Calculated properties

[r²SCAN] TaMo₂Cr (F4̄3m, cubic): average Bader volume of Ta = 15.2 Å^3, average Bader volume of Mo = 16.4 Å^3, average Bader volume of Cr = 12.4 Å^3
[r²SCAN] BaRh₂Ga₉ (P6/mmm, hexagonal): atomic volume = 18.9 Å3/atom
[r²SCAN] ordered BaMg₀.₈Zn₀.₂ (P4/mmm, tetragonal): λ at the reflectance dip = 720 nm, reflectivity at the dip = 46 %
[r2SCAN+rVV10 shifted to the HSE06 gap] KScCl₄ (Pbcn, orthorhombic): refractive index n_a at 589 nm = 1.70, index of refraction along b at a wavelength of 589 nm = 1.71, index of refraction for c-polarized light (589 nm) = 1.68